Relaxed structures from a DFT study of Al(N(CH3)2)(iPr-amd) adsorbed on Al-terminated NiAl(100)

They can include metastable forms and reference structures, such as a clean host or a free molecule. Learned potentials proposed many of the starting structures, and made any amorphous part.

A slab (Al73C10H23N3Ni54), relaxed in rev-vdW-DF2 with the first 72 atoms held:
163
Lattice="12.2214 0 0 0 12.2214 0 0 0 27.5" pbc="T T F"
Al 2.037 0 6
Al 6.111 0 6
Al 10.184 0 6
Al 0 2.037 6
Al 4.074 2.037 6
Al 8.148 2.037 6
Al 2.037 4.074 6
Al 6.111 4.074 6
Al 10.184 4.074 6
Al 0 6.111 6
Al 4.074 6.111 6
Al 8.148 6.111 6
Al 2.037 8.148 6
Al 6.111 8.148 6
Al 10.184 8.148 6
Al 0 10.184 6
Al 4.074 10.184 6
Al 8.148 10.184 6
Ni 0 0 7.44
Ni 4.074 0 7.44
Ni 8.148 0 7.44
Ni 2.037 2.037 7.44
Ni 6.111 2.037 7.44
Ni 10.184 2.037 7.44
Ni 0 4.074 7.44
Ni 4.074 4.074 7.44
Ni 8.148 4.074 7.44
Ni 2.037 6.111 7.44
Ni 6.111 6.111 7.44
Ni 10.184 6.111 7.44
Ni 0 8.148 7.44
Ni 4.074 8.148 7.44
Ni 8.148 8.148 7.44
Ni 2.037 10.184 7.44
Ni 6.111 10.184 7.44
Ni 10.184 10.184 7.44
Al 2.037 0 8.881
Al 6.111 0 8.881
Al 10.184 0 8.881
Al 0 2.037 8.881
Al 4.074 2.037 8.881
Al 8.148 2.037 8.881
Al 2.037 4.074 8.881
Al 6.111 4.074 8.881
Al 10.184 4.074 8.881
Al 0 6.111 8.881
Al 4.074 6.111 8.881
Al 8.148 6.111 8.881
Al 2.037 8.148 8.881
Al 6.111 8.148 8.881
Al 10.184 8.148 8.881
Al 0 10.184 8.881
Al 4.074 10.184 8.881
Al 8.148 10.184 8.881
Ni 0 0 10.321
Ni 4.074 0 10.321
Ni 8.148 0 10.321
Ni 2.037 2.037 10.321
Ni 6.111 2.037 10.321
Ni 10.184 2.037 10.321
Ni 0 4.074 10.321
Ni 4.074 4.074 10.321
Ni 8.148 4.074 10.321
Ni 2.037 6.111 10.321
Ni 6.111 6.111 10.321
Ni 10.184 6.111 10.321
Ni 0 8.148 10.321
Ni 4.074 8.148 10.321
Ni 8.148 8.148 10.321
Ni 2.037 10.184 10.321
Ni 6.111 10.184 10.321
Ni 10.184 10.184 10.321
Al 6.092 0.007 11.75
Al 2.027 4.081 11.736
Al 4.069 6.128 11.739
Al 2.046 0.003 11.776
Al 4.072 2.038 11.752
Al 12.197 2.015 11.768
Al 8.147 2.056 11.75
Al 6.121 4.086 11.756
Al 10.16 4.053 11.784
Al 8.142 6.102 11.793
Al 12.213 6.12 11.764
Al 2.021 8.149 11.765
Al 6.139 8.176 11.782
Al 10.185 8.15 11.825
Al 8.186 10.148 11.811
Al 4.099 10.204 11.772
Al 12.2 10.164 11.85
Al 10.209 12.185 11.784
Ni 8.141 0.014 13.067
Ni 0.001 4.051 13.149
Ni 6.11 2.046 13.22
Ni 2.024 2.071 13.171
Ni 4.031 4.12 13.169
Ni 2.048 6.105 13.195
Ni 10.183 6.052 13.24
Ni 6.055 6.162 13.199
Ni 4.076 8.164 13.171
Ni 2.111 10.181 13.199
Ni -0.001 -0.001 13.268
Ni 4.105 0.02 13.307
Ni 10.13 2.019 13.325
Ni 12.216 8.114 13.33
Ni 6.136 10.255 13.291
Ni 8.15 3.952 13.371
Ni 8.158 8.147 13.394
Ni 10.247 10.05 13.59
Al 6.037 4.102 14.522
Al 10.17 0.042 14.617
Al 2.068 0.062 14.619
Al 0.03 2.058 14.609
Al 4.041 2.112 14.554
Al 2.026 4.071 14.619
Al 0.058 6.015 14.589
Al 8.078 6.027 14.572
Al 4.058 6.133 14.626
Al 2.091 8.114 14.611
Al 6.066 8.175 14.63
Al 6.129 0.07 14.653
Al 8.07 1.866 14.675
Al 10.229 4.061 14.663
Al 4.086 10.176 14.657
Al 8.095 10.327 14.668
Al 10.192 7.898 14.752
Al 0.288 10.207 14.762
N 7.327 0.624 16.198
Al 10.511 10.105 16.179
C 8.161 11.577 16.462
N 9.654 11.813 16.548
N 10.234 8.254 16.783
H 5.985 3.215 16.889
H 8.119 8.017 16.974
H 4.621 1.206 17.104
H 9.888 2.311 17.07
H 7.757 3.198 17.128
H 0.126 8.13 17.066
H 11.437 0.299 17.278
H 6.645 10.309 17.375
C 6.771 1.253 17.465
C 6.804 2.781 17.489
H 9.084 6.601 17.462
H 11.442 6.64 17.485
C 9.046 7.706 17.473
C 11.422 7.745 17.516
C 7.613 10.768 17.638
C 10.402 0.277 17.677
C 5.356 0.78 17.809
H 5.25 11.91 17.776
H 8.304 9.951 17.87
C 10.028 1.722 17.988
H 7.436 0.931 18.277
H 10.855 2.189 18.546
H 6.655 3.134 18.523
H 9.022 8.033 18.529
H 9.126 1.798 18.609
H 11.382 8.062 18.574
H 7.471 11.323 18.58
H 5.077 1.123 18.819
H 10.763 10.627 18.767
C 10.444 11.667 18.962
H 9.471 11.638 19.472
H 11.179 12.101 19.657

A slab (Al73C10H23N3Ni54), relaxed in rev-vdW-DF2 with the first 72 atoms held:
163
Lattice="12.2214 0 0 0 12.2214 0 0 0 27.5" pbc="T T F"
Al 2.037 0 6
Al 6.111 0 6
Al 10.184 0 6
Al 0 2.037 6
Al 4.074 2.037 6
Al 8.148 2.037 6
Al 2.037 4.074 6
Al 6.111 4.074 6
Al 10.184 4.074 6
Al 0 6.111 6
Al 4.074 6.111 6
Al 8.148 6.111 6
Al 2.037 8.148 6
Al 6.111 8.148 6
Al 10.184 8.148 6
Al 0 10.184 6
Al 4.074 10.184 6
Al 8.148 10.184 6
Ni 0 0 7.44
Ni 4.074 0 7.44
Ni 8.148 0 7.44
Ni 2.037 2.037 7.44
Ni 6.111 2.037 7.44
Ni 10.184 2.037 7.44
Ni 0 4.074 7.44
Ni 4.074 4.074 7.44
Ni 8.148 4.074 7.44
Ni 2.037 6.111 7.44
Ni 6.111 6.111 7.44
Ni 10.184 6.111 7.44
Ni 0 8.148 7.44
Ni 4.074 8.148 7.44
Ni 8.148 8.148 7.44
Ni 2.037 10.184 7.44
Ni 6.111 10.184 7.44
Ni 10.184 10.184 7.44
Al 2.037 0 8.881
Al 6.111 0 8.881
Al 10.184 0 8.881
Al 0 2.037 8.881
Al 4.074 2.037 8.881
Al 8.148 2.037 8.881
Al 2.037 4.074 8.881
Al 6.111 4.074 8.881
Al 10.184 4.074 8.881
Al 0 6.111 8.881
Al 4.074 6.111 8.881
Al 8.148 6.111 8.881
Al 2.037 8.148 8.881
Al 6.111 8.148 8.881
Al 10.184 8.148 8.881
Al 0 10.184 8.881
Al 4.074 10.184 8.881
Al 8.148 10.184 8.881
Ni 0 0 10.321
Ni 4.074 0 10.321
Ni 8.148 0 10.321
Ni 2.037 2.037 10.321
Ni 6.111 2.037 10.321
Ni 10.184 2.037 10.321
Ni 0 4.074 10.321
Ni 4.074 4.074 10.321
Ni 8.148 4.074 10.321
Ni 2.037 6.111 10.321
Ni 6.111 6.111 10.321
Ni 10.184 6.111 10.321
Ni 0 8.148 10.321
Ni 4.074 8.148 10.321
Ni 8.148 8.148 10.321
Ni 2.037 10.184 10.321
Ni 6.111 10.184 10.321
Ni 10.184 10.184 10.321
Al 8.155 6.118 11.75
Al 12.214 6.118 11.75
Al 2.024 0.007 11.784
Al 6.124 0.007 11.784
Al 10.184 0.001 11.807
Al 0.007 2.024 11.777
Al 4.074 2.042 11.786
Al 8.14 2.024 11.777
Al 2.039 4.059 11.777
Al 6.108 4.059 11.777
Al 10.185 4.074 11.762
Al 4.074 6.088 11.766
Al 10.184 8.143 11.759
Al 2.026 8.16 11.767
Al 6.122 8.16 11.768
Al 0.002 10.2 11.785
Al 4.074 10.18 11.786
Al 8.145 10.2 11.785
Ni 10.184 2.043 13.248
Ni 8.17 4.124 13.186
Ni 12.199 4.124 13.187
Ni 2.011 6.115 13.21
Ni 6.136 6.114 13.211
Ni 4.074 8.093 13.184
Ni 8.172 8.114 13.221
Ni 12.197 8.115 13.22
Ni 10.185 10.154 13.201
Ni 4.074 12.22 13.211
Ni 2.069 1.989 13.308
Ni 6.079 1.989 13.307
Ni 4.074 4.069 13.278
Ni 10.185 6.119 13.261
Ni 2.027 10.241 13.263
Ni 6.12 10.241 13.263
Ni 0.074 0.007 13.411
Ni 8.073 0.007 13.41
Al 0.003 2.114 14.551
Al 8.145 2.114 14.552
Al 2.01 4.095 14.595
Al 6.139 4.094 14.595
Al 10.184 4.087 14.639
Al 0.005 6.106 14.639
Al 4.074 6.117 14.627
Al 8.143 6.105 14.639
Al 2.027 8.147 14.592
Al 6.121 8.147 14.592
Al 10.185 8.155 14.647
Al 4.074 10.043 14.607
Al 8.155 10.131 14.613
Al 12.214 10.131 14.614
Al 10.184 12.191 14.615
Al 4.074 2.077 14.693
Al 2.159 0.003 14.798
Al 5.988 0.002 14.797
C 4.076 1.261 16.593
N 2.84 0.296 16.685
N 5.309 0.293 16.683
Al 4.072 10.979 16.918
H 0.076 1.375 16.96
H 8.075 1.362 16.967
H 0.421 11.211 17.163
H 7.723 11.199 17.16
H 1.333 2.584 17.337
H 6.823 2.573 17.349
H 3.204 2.984 17.559
H 4.952 2.982 17.556
H 4.091 8.219 17.559
C 0.878 1.644 17.674
C 7.273 1.63 17.682
C 4.078 2.33 17.675
C 1.866 0.482 17.822
C 6.281 0.471 17.823
C 1.055 11.423 18.043
C 7.088 11.408 18.039
H 6.444 10.537 18.222
H 1.696 10.551 18.231
N 4.071 10.105 18.506
H 0.38 1.833 18.639
H 7.771 1.813 18.648
C 4.09 8.655 18.571
H 5.687 0.646 18.735
H 2.459 0.66 18.734
H 4.08 1.953 18.713
H 7.762 11.537 18.9
H 0.38 11.557 18.902
H 3.205 8.253 19.109
H 4.991 8.276 19.101
C 4.069 10.692 19.828
H 4.055 11.792 19.782
H 3.184 10.376 20.422
H 4.967 10.399 20.414

A slab (Al73C10H23N3Ni54), relaxed in rev-vdW-DF2 with the first 72 atoms held:
163
Lattice="12.2214 0 0 0 12.2214 0 0 0 27.5" pbc="T T F"
Al 2.037 0 6
Al 6.111 0 6
Al 10.184 0 6
Al 0 2.037 6
Al 4.074 2.037 6
Al 8.148 2.037 6
Al 2.037 4.074 6
Al 6.111 4.074 6
Al 10.184 4.074 6
Al 0 6.111 6
Al 4.074 6.111 6
Al 8.148 6.111 6
Al 2.037 8.148 6
Al 6.111 8.148 6
Al 10.184 8.148 6
Al 0 10.184 6
Al 4.074 10.184 6
Al 8.148 10.184 6
Ni 0 0 7.44
Ni 4.074 0 7.44
Ni 8.148 0 7.44
Ni 2.037 2.037 7.44
Ni 6.111 2.037 7.44
Ni 10.184 2.037 7.44
Ni 0 4.074 7.44
Ni 4.074 4.074 7.44
Ni 8.148 4.074 7.44
Ni 2.037 6.111 7.44
Ni 6.111 6.111 7.44
Ni 10.184 6.111 7.44
Ni 0 8.148 7.44
Ni 4.074 8.148 7.44
Ni 8.148 8.148 7.44
Ni 2.037 10.184 7.44
Ni 6.111 10.184 7.44
Ni 10.184 10.184 7.44
Al 2.037 0 8.881
Al 6.111 0 8.881
Al 10.184 0 8.881
Al 0 2.037 8.881
Al 4.074 2.037 8.881
Al 8.148 2.037 8.881
Al 2.037 4.074 8.881
Al 6.111 4.074 8.881
Al 10.184 4.074 8.881
Al 0 6.111 8.881
Al 4.074 6.111 8.881
Al 8.148 6.111 8.881
Al 2.037 8.148 8.881
Al 6.111 8.148 8.881
Al 10.184 8.148 8.881
Al 0 10.184 8.881
Al 4.074 10.184 8.881
Al 8.148 10.184 8.881
Ni 0 0 10.321
Ni 4.074 0 10.321
Ni 8.148 0 10.321
Ni 2.037 2.037 10.321
Ni 6.111 2.037 10.321
Ni 10.184 2.037 10.321
Ni 0 4.074 10.321
Ni 4.074 4.074 10.321
Ni 8.148 4.074 10.321
Ni 2.037 6.111 10.321
Ni 6.111 6.111 10.321
Ni 10.184 6.111 10.321
Ni 0 8.148 10.321
Ni 4.074 8.148 10.321
Ni 8.148 8.148 10.321
Ni 2.037 10.184 10.321
Ni 6.111 10.184 10.321
Ni 10.184 10.184 10.321
Al 6.1 4.066 11.744
Al 8.147 6.112 11.749
Al 0.005 2.049 11.759
Al 8.15 1.999 11.763
Al 4.067 2.051 11.751
Al 2.034 4.095 11.776
Al 10.182 4.071 11.757
Al 0.005 6.148 11.835
Al 4.044 6.116 11.769
Al 10.207 8.135 11.791
Al 2.014 8.154 11.814
Al 6.104 8.168 11.775
Al 0.01 10.154 11.834
Al 4.092 10.185 11.784
Al 8.147 10.187 11.779
Al 2.045 12.217 11.759
Al 6.135 12.205 11.779
Al 10.176 12.211 11.771
Ni 4.083 0.038 13.141
Ni 6.087 6.098 13.125
Ni 0.036 0.038 13.171
Ni 10.187 2.046 13.201
Ni 6.111 2.054 13.193
Ni 8.124 4.018 13.18
Ni 4.069 4.058 13.229
Ni 12.214 4.071 13.211
Ni 10.155 6.079 13.235
Ni 4.081 8.163 13.244
Ni 10.164 10.137 13.229
Ni 2.034 2.062 13.25
Ni 2.03 6.156 13.321
Ni 8.098 8.162 13.275
Ni 2.063 10.167 13.314
Ni 6.199 10.182 13.358
Ni 8.149 12.168 13.358
Ni 0.045 8.174 13.527
Al 8.069 6.037 14.529
Al 2.079 0.028 14.601
Al 10.24 0.024 14.566
Al 6.058 0.059 14.613
Al 4.086 2.032 14.625
Al 8.145 2.037 14.616
Al 12.212 2.046 14.635
Al 10.154 4.046 14.628
Al 2.032 4.087 14.618
Al 6.106 4.074 14.618
Al 4.132 6.072 14.604
Al 10.04 8.067 14.61
Al 4.136 10.265 14.6
Al 12.174 6.002 14.74
Al 6.075 8.083 14.652
Al 8.226 10.142 14.742
Al 12.197 10.369 14.723
Al 2.224 8.16 14.764
Al 12.161 8.249 16.162
H 9.81 6.207 16.685
N 10.201 8.249 16.677
N 8.738 10.136 16.709
H 7.385 11.68 16.661
N 1.781 8.178 16.819
H 1.867 6.066 17.069
H 1.921 10.289 17.069
H 7.643 7.435 17.227
C 9.689 9.435 17.282
H 9.648 0.413 17.455
C 2.251 6.979 17.546
C 9.774 6.997 17.461
C 7.99 11.202 17.457
H 3.355 6.937 17.551
C 2.276 9.368 17.551
H 3.381 9.378 17.569
H 6.371 9.818 17.893
C 8.349 7.086 17.996
C 8.788 0.129 18.081
H 8.125 1.007 18.134
H 11.787 6.57 18.205
H 8.024 6.083 18.313
C 6.981 10.57 18.417
H 10.849 10.785 18.466
C 10.743 6.556 18.559
H 1.904 7.008 18.596
H 1.915 9.348 18.596
C 10.32 9.829 18.593
H 10.519 5.51 18.819
H 6.308 11.355 18.793
H 8.278 7.754 18.87
H 11.056 9.082 18.903
H 9.141 12.138 19.099
H 7.462 10.091 19.282
H 9.586 9.955 19.401
H 10.658 7.152 19.479

A slab (Al73C10H23N3Ni54), relaxed in rev-vdW-DF2 with the first 72 atoms held:
163
Lattice="12.2214 0 0 0 12.2214 0 0 0 27.5" pbc="T T F"
Al 2.037 0 6
Al 6.111 0 6
Al 10.184 0 6
Al 0 2.037 6
Al 4.074 2.037 6
Al 8.148 2.037 6
Al 2.037 4.074 6
Al 6.111 4.074 6
Al 10.184 4.074 6
Al 0 6.111 6
Al 4.074 6.111 6
Al 8.148 6.111 6
Al 2.037 8.148 6
Al 6.111 8.148 6
Al 10.184 8.148 6
Al 0 10.184 6
Al 4.074 10.184 6
Al 8.148 10.184 6
Ni 0 0 7.44
Ni 4.074 0 7.44
Ni 8.148 0 7.44
Ni 2.037 2.037 7.44
Ni 6.111 2.037 7.44
Ni 10.184 2.037 7.44
Ni 0 4.074 7.44
Ni 4.074 4.074 7.44
Ni 8.148 4.074 7.44
Ni 2.037 6.111 7.44
Ni 6.111 6.111 7.44
Ni 10.184 6.111 7.44
Ni 0 8.148 7.44
Ni 4.074 8.148 7.44
Ni 8.148 8.148 7.44
Ni 2.037 10.184 7.44
Ni 6.111 10.184 7.44
Ni 10.184 10.184 7.44
Al 2.037 0 8.881
Al 6.111 0 8.881
Al 10.184 0 8.881
Al 0 2.037 8.881
Al 4.074 2.037 8.881
Al 8.148 2.037 8.881
Al 2.037 4.074 8.881
Al 6.111 4.074 8.881
Al 10.184 4.074 8.881
Al 0 6.111 8.881
Al 4.074 6.111 8.881
Al 8.148 6.111 8.881
Al 2.037 8.148 8.881
Al 6.111 8.148 8.881
Al 10.184 8.148 8.881
Al 0 10.184 8.881
Al 4.074 10.184 8.881
Al 8.148 10.184 8.881
Ni 0 0 10.321
Ni 4.074 0 10.321
Ni 8.148 0 10.321
Ni 2.037 2.037 10.321
Ni 6.111 2.037 10.321
Ni 10.184 2.037 10.321
Ni 0 4.074 10.321
Ni 4.074 4.074 10.321
Ni 8.148 4.074 10.321
Ni 2.037 6.111 10.321
Ni 6.111 6.111 10.321
Ni 10.184 6.111 10.321
Ni 0 8.148 10.321
Ni 4.074 8.148 10.321
Ni 8.148 8.148 10.321
Ni 2.037 10.184 10.321
Ni 6.111 10.184 10.321
Ni 10.184 10.184 10.321
Al 4.083 10.188 11.744
Al 6.106 12.21 11.744
Al 2.034 0.041 11.769
Al 8.145 2.025 11.751
Al 0.012 2.085 11.844
Al 4.042 2.054 11.778
Al 10.209 4.041 11.769
Al 2.014 4.092 11.831
Al 6.091 4.081 11.771
Al 0.042 6.09 11.798
Al 4.08 6.12 11.795
Al 8.131 6.105 11.759
Al 2.042 8.142 11.779
Al 6.121 8.135 11.785
Al 10.178 8.162 11.752
Al 8.156 10.149 11.774
Al 12.216 10.199 11.765
Al 10.183 12.197 11.774
Ni 10.194 6.085 13.05
Ni 0 0.014 13.224
Ni 6.091 2.006 13.166
Ni 10.168 1.998 13.225
Ni 8.111 4.062 13.245
Ni 4.077 8.2 13.231
Ni 12.2 8.164 13.204
Ni 2.067 10.236 13.167
Ni 6.11 10.185 13.208
Ni 4.086 12.214 13.196
Ni 8.121 12.157 13.18
Ni 4.063 4.099 13.276
Ni 6.188 6.109 13.308
Ni 8.167 8.094 13.31
Ni 10.185 10.155 13.321
Ni 2.006 2.11 13.358
Ni 2.054 6.127 13.375
Ni 0.045 4.131 13.582
Al 8.104 1.955 14.543
Al 2.058 0.013 14.609
Al 4.12 1.995 14.604
Al 6.096 4.032 14.61
Al 10.045 4.028 14.579
Al 4.154 6.189 14.604
Al 10.182 8.104 14.613
Al 2.021 8.227 14.614
Al 0.055 10.21 14.587
Al 4.075 10.213 14.625
Al 8.11 10.167 14.645
Al 6.106 12.209 14.621
Al 10.137 12.197 14.641
Al 8.279 6.068 14.668
Al 12.083 6.271 14.683
Al 6.123 8.173 14.65
Al 12.147 1.897 14.785
Al 2.195 4.102 14.789
Al 12.118 4.024 16.193
N 10.701 6.96 16.158
C 9.603 5.957 16.426
N 10.212 4.529 16.542
N 1.779 4.12 16.815
H 0.087 8.055 16.841
H 7.592 3.629 16.947
H 2.037 6.23 17.013
H 10.271 9.548 17.013
H 1.82 2.01 17.12
H 9.993 2.549 17.077
C 11.378 7.673 17.31
H 3.475 5.255 17.427
H 8.422 7.44 17.411
C 2.371 5.298 17.488
C 2.231 2.924 17.569
H 3.334 2.86 17.559
C 9.707 3.507 17.553
H 7.753 5.826 17.572
C 8.695 6.387 17.577
C 8.202 3.408 17.835
C 10.648 8.916 17.834
H 7.974 2.371 18.13
H 12.17 5.812 18.154
H 11.361 9.53 18.409
C 11.8 6.791 18.483
H 9.806 8.671 18.494
H 1.897 2.988 18.62
H 2.091 5.315 18.555
H 9.132 6.302 18.587
H 11.558 3.514 18.736
H 7.88 4.065 18.654
C 10.464 3.57 18.883
H 0.39 7.289 19.037
H 10.978 6.617 19.189
H 10.24 4.488 19.443
H 10.178 2.709 19.507
